r2SCAN+rVV10 gives BiSbS4 [C2/m] a bulk modulus of 35 GPa.
r²SCAN gives the Sc-Pt-Cd compound ScPtCd [Cmcm] a bulk modulus of 115 GPa.
r²SCAN gives ordered Sn0.25Ge0.5Si0.25 [I-42d] a bulk modulus of 68 GPa.
r²SCAN predicts that YCrWO6 (yttrium chromium tungsten oxide) [P312] has a bulk modulus of 166 GPa.
r²SCAN gives the Na-Mg-Bi compound NaMgBi [Pbca] a bulk modulus of 31 GPa.
r²SCAN predicts that KTaTe3 (potassium tantalum telluride) [Pnma] has a bulk modulus of 21 GPa.
r²SCAN gives Zr2Mo3Ge4 (zirconium molybdenum germanide) [P2_1/c] a bulk modulus of 180 GPa.
r²SCAN gives Mo2RuAl4B2 (molybdenum ruthenium aluminum boride) [Cmmm] a bulk modulus of 208 GPa.
r²SCAN predicts that MgTi2N3 (magnesium titanium nitride) [Fddd] has a bulk modulus of 247 GPa.
r2SCAN+rVV10 predicts that Ca2Sn2Te3Se [P2_1/m] has a bulk modulus of 46 GPa.
r²SCAN gives Fe2P-type Mn2P [P-62m] a bulk modulus of 111 GPa.
r²SCAN predicts that Na2MgCdP2 (sodium magnesium cadmium phosphide) [P3m1] has a bulk modulus of 50 GPa.
r²SCAN predicts that BiIn2GaO5 [P-6m2] has a bulk modulus of 157 GPa.
r²SCAN predicts that TaWC (tantalum tungsten carbide) [P3m1] has a bulk modulus of 300 GPa.
GGA-PBEsol gives Tm4S3 (thulium sulfide) [R-3m] a bulk modulus of 91 GPa.
r²SCAN gives Sr7LaTa6V2O24 [R3] a bulk modulus of 170 GPa.